Computed values

Q: What does MACE-MPA-0 (machine-learned potential) give for In2Ga2P3As (space group R3m) (+1.5% uniaxial strain along [0001])?
A: The strain-induced change in total energy is 1.711 meV atom⁻¹ and the uniaxial stress (tension positive) is 1.512 GPa.